First-principles data

Ti3Ag3Pt2 (R-3m) (superlattice with 1/1 periodicity) was studied in vdW-DF-cx, where its mean density of states in a window of roughly ±0.4 eV centred on EF equals 1.095 states/eV per atom.

Within WC, Fe2PtPdGe2 (P4mm) is found to have a mean atomic volume of 13.8 Å3/atom.

BaAg2Pd (Cmcm) was studied in DFT (PBEsol), where its mean atomic volume equals 23.8 Å3/atom.

tetrataenite (NiFe) was studied in RPA@PBEsol (remark: doubtful: it includes the strain energy of another functional's geometry), where its E_form equals -0.08 eV/atom.

ZrTaC2 (R-3m) (superlattice with 2/2 periodicity) was studied in r2SCAN meta-GGA, where its ρ equals 10.24 g/cm^3, its mean nearest-neighbour (NN) spacing equals 2.272 Å, its a equals 3.237 Å, its length of lattice vector c equals 31.78 Å, its mean Ta–neighbor distance (6 nearest neighbors) equals 2.251 Å and its mean Zr–neighbor distance (6 nearest neighbors) equals 2.331 Å.

Ca2SnPbAsP (P4mm) (superlattice with 1/1 periodicity) was studied in PET-OMAD-S (machine-learned potential), where its arithmetic mean of the Voigt and Reuss shear moduli equals 22.86 GPa, its E_Hill equals 58.01 GPa, its elastic tensor component C11 equals 69.48 GPa, its elastic tensor component C12 equals 45.94 GPa, its elastic tensor component C13 equals 16.74 GPa and its elastic tensor component C33 equals 80.54 GPa.

Within mTASK, CsNaZn2AsP (Pm) (2 + 2 superlattice) is found to have a me* of 0.24 m₀.

Within TASK, PdAl2 (Fm-3m) is found to have a mean density of states in a window of roughly ±0.4 eV centred on EF of 0.346 states/eV per atom.